Calculated properties

## Zr2PdAl (P4/mmm), Ta_{Zr} defect, 1-in-16 replacement
PET-MAD-S 1.6 (machine-learned potential) results
substitutional energy: 0.82 eV

## Nb4IrPd3Si4 (Pm), Ga_{Si} defect (site 4 of 4), 1-in-8 replacement
DFT-r2SCAN results
DOS within ~0.4 eV of E_F: 0.484 states/eV per atom

## MgSc2In (Fm-3m)
DFT-r2SCAN results
a: 7.096 Å

## Sc6ZrS8 (Fm-3m), neutral Sc vacancy, 30-atom cell, from the pure elements
PET-OMAD-S (machine-learned potential) results
formation energy E_f: 2.28 eV

## HgZnSeTe (P-4m2)
r2SCAN0+SOC results
calculated max. energy gap near E_F: 1.407 eV
calculated HOMO-LUMO gap: 1.407 eV

## BeAg2SnTe4 (I-42m), (100) slab, thickness t = 15.1 Å
DFT-HSE06 results
electron affinity: 4.36 eV

## CsVCl6 (F-43m)
SevenNet-l3i5 (machine-learned potential) results
volume: 35.9 Å3/atom

## Y5PtS4 (I4/mmm)
vdW-DF-cx results
DOS within ~0.2 eV of E_F: 0.510 states/eV per atom

## Hf2SSe3, sheet
HSE12 results
calculated max. energy gap near E_F: 1.764 eV
calculated HOMO-LUMO gap: 1.764 eV

## VCrRuGa (F-43m), (110) slab, thickness t = 6.3 Å
SCAN+rVV10 results
remark: doubtful
DOS within ~0.2 eV of E_F: 0.675 states/eV per atom
degree of spin polarisation around E_F: 8.71 %
largest local spin magnetic moment μ_spin: 3.544 μB

## HoCuPb (P6_3mc)
TM results
magnetization M: 1.23 μ_B/atom

## VW2GeSi5 (I4mm), (110) surface, 6.8 Å film
DFT-PBEsol results
WF: 4.35 eV

## Mn3CoSi (P2_13)
DFT-r2SCAN results
remark: doubtful
compression modulus: 154 GPa

## Cs2NbSeCl5 (I4mm), Br substituting for Se, 1 in 4
MS0 results
remark: doubtful: it includes the strain energy of another functional's geometry
substitutional energy: -0.78 eV

## CrTiHfN3 (Cm), Fe_{Ti} defect (site 1 of 2), 1-in-6 replacement
DFT-PBEsol results
substitutional energy: 3.77 eV

## Ge4SSe2Te (Pm), sheet, N = 2 layers
r2SCAN+rVV10 results
calculated direct band gap: 1.298 eV

## BaSrPt8B2 (P6/mmm), v_{Pt}⁰ defect (13-fold site), 36-atom simulation cell, with respect to the elemental phases
r2SCAN+D3(BJ) results
remark: doubtful: it includes the strain energy of another functional's geometry
formation energy E_f: 2.02 eV

## Ba2NbO4 (I4/mmm), (001) surface, 13.2 Å film
DFT-r2SCAN results
DOS within ~0.2 eV of E_F: 0.419 states/eV per atom

## TlGaF6 (R-3), Hg substituting for Tl, 1 in 4
PET-OMat-S (machine-learned potential) results
substitutional energy: 3.13 eV

## VMo11 (Immm)
DFT-r2SCAN results
calculated bandgap: 0.00 eV

## CrMn2Al (P4/mmm), Ga_{Al} defect, doped with 12.5% gallium
PBEsol+DMFT results
largest long-lived d-shell local moment in the paramagnetic state: 3.011 μB
maximum instantaneous local moment of a d shell: 3.359 μB

## Cu2In3GaTe8 (F222)
DFT-PBEsol results
E_form: -0.17 eV/atom

## HfTi7C2N2 (Pmm2)
r2SCAN+SOC results
DOS within ~0.4 eV of E_F: 0.529 states/eV per atom

## NiAuSn6 (R-3), (11-20) slab, thickness t = 12.7 Å
r2SCAN+rVV10 results
WF: 4.37 eV

## Ba4SeTe3 (Pmmm), Sb_{Te} defect (site 2 of 2), 1-in-12 replacement
TM results
remark: doubtful: it includes the strain energy of another functional's geometry
substitutional energy: 2.66 eV

## Al2B4As3PSb2 (Cm)
DFT-PBEsol results
orientationally averaged effective hole mass (harmonic average): 0.256 m_e
Voigt–Reuss–Hill shear modulus: 69.29 GPa
VRH-averaged elastic modulus E: 168.4 GPa
maximum zone-centre vibrational frequency of the computational cell: 673.8 cm⁻¹
AlB2P2Sb–AlB2As2Sb mixing energy (P3m1 endmembers as reference): -21.59 meV per atom
Hill-averaged Poisson ratio: 0.215

## Sc6Au5Ga (Cmmm), (010) slab, thickness t = 21.4 Å
optB88-vdW results
remark: doubtful: it includes the strain energy of another functional's geometry
surface energy σ: 1.41 J/m²

## TiNi6Ge6 (P6/mmm), (10-11) slab, thickness t = 3.8 Å
DFT-PBEsol results
WF: 4.69 eV

## NbRuRhAl (P4mm), (110) slab, thickness t = 8.5 Å
rVV10 results
remark: doubtful: it includes the strain energy of another functional's geometry
surface energy σ: 2.19 J/m²

## InGaAsSb (P3m1), Cd_{In} defect, 1-in-9 replacement
SCAN+rVV10 results
calculated HOMO-LUMO gap: 0.000 eV

## Sr2LaInTe4 (P2/m), v_{Te}⁰ defect (next to 1 In, 2 La and 3 Sr), 32-atom supercell
DFT-HSE06 results
remark: doubtful: the moment doesn't fit the electron count, so bands are partly filled on this k-mesh
calculated max. energy gap near E_F: 0.444 eV
calculated HOMO-LUMO gap: 0.000 eV
net μ_spin per cell: 1 μB
largest local spin magnetic moment μ_spin: 0.136 μB

## LaPdP (P63/mmc), Pt substituting for Pd, 1 in 8
DFT-r2SCAN results
a: 4.274 Å
unit-cell edge length c: 8.017 Å
average distance from the impurity site to the 3 nearest atoms: 2.457 Å
volume change per atom: 0.027 %